DFT results

Formula; Symmetry; Case; Method; Computed maximum gap around the Fermi energy [eV]; Computed energy gap between occupied and unoccupied states [eV]
InGa2AlAs4; Pmm2, #25; neutral antisite aluminum on the indium sublattice, 32-atom cell; DD-r2SCANH; 1.465; 1.465
InGaAlP3; P21, #4; -; evGW@r2SCAN; 2.276; 2.276